InF$_{3}$(01$\bar{1}$2), reaction In* + 3 F* + H2O(g) → In vacancy + InF2(OH)(g) + HF(g) at a top In atom (originally bonded to 6 F), 1.17 nm² surface cell | ωB97M-V//r2SCAN+rVV10 (remark: r2SCAN+rVV10 missed its lab check on which materials etch) | overall energy of reaction per atom etched: 5.12 eV
gas-phase dissociative ionization e⁻ + Zr(NMe2)3(OSiH3) → Zr(NMe2)2(OSiH3) + NMe2⁺ (rearranged) + 2 e⁻ | B2GP-PLYP-D3(BJ)//ωB97X-D3(BJ) (remark: not checked against measurements) | thermochemical threshold at 0 K: 9.62 eV